First-principles data

popovite (Cu5O2(AsO4)2) by r²SCAN+U -> shear modulus G 40 GPa, Young's modulus of elasticity 101 GPa
MgCd2S3 (space group Cmc21) by r²SCAN+rVV10 -> shear modulus G 17 GPa, Young's modulus of elasticity 47 GPa
Ti3GeO8 (space group Cmmm) by r²SCAN -> shear modulus G 125 GPa, Young's modulus of elasticity 320 GPa
Zr4Co2In4Pb (space group P2/m) by r²SCAN -> shear modulus G 57 GPa, Young's modulus of elasticity 142 GPa
KCdAs (space group P4/nmm) by r²SCAN+rVV10 -> shear modulus G 18 GPa, Young's modulus of elasticity 46 GPa
ScCrO3 (space group Pnma) by r²SCAN+U+rVV10 -> shear modulus G 109 GPa, Young's modulus of elasticity 280 GPa
Mg3IrO6 (space group R3) by r²SCAN -> shear modulus G 82 GPa, Young's modulus of elasticity 210 GPa
TaCuAl (space group Amm2) by r²SCAN -> shear modulus G 112 GPa, Young's modulus of elasticity 280 GPa
MgAlON (space group Pca21) by r²SCAN -> shear modulus G 84 GPa, Young's modulus of elasticity 214 GPa
CaHgZn2Te4 (space group I-42m) by r²SCAN+rVV10 -> shear modulus G 9 GPa, Young's modulus of elasticity 25.8 GPa
Mn3Sb5O9I3 (space group P-1) by r²SCAN+U+rVV10 -> shear modulus G 13 GPa, Young's modulus of elasticity 34 GPa
ScCu4Hg (space group F-43m) by r²SCAN -> shear modulus G 60 GPa, Young's modulus of elasticity 155 GPa
MgCo2Mn2O8 (space group Imm2) by r²SCAN+U -> shear modulus G 74 GPa, Young's modulus of elasticity 191 GPa
antifluorite Rb2Se (space group Fm-3m) by r²SCAN -> shear modulus G 7 GPa, Young's modulus of elasticity 17 GPa
Al2O3 (space group Cmc21) by r²SCAN -> shear modulus G 48 GPa, Young's modulus of elasticity 123 GPa; vs experiment: Al2O3 (R-3c): shear modulus = 158 GPa (ceramic, 298 K, commercial grade AD-999); Al2O3 (phase not stated): Young's modulus = 370 GPa (ceramic, 96% purity)
MgAl4O7 (space group C2/c) by r²SCAN -> shear modulus G 59 GPa, Young's modulus of elasticity 156 GPa